{"formula": "OH-terminated amorphous SiO₂ (4.1 OH nm⁻²)", "case": "reaction W(CO)6 → W(CO)5* + CO, 1.45 nm² cell", "xc": "r2SCAN+rVV10", "remark": "one patch of a glass that a learned potential made; the slab has a lower form", "W–O separation at the saddle point for the bond that forms [Å]": 2.84, "W–C separation at the saddle point for the bond that breaks [Å]": 2.97, "lower bound on the imaginary frequency of the transition state [cm-1]": 94, "zero-point energy of the transition state less that of the separated reactants [eV]": -0.01}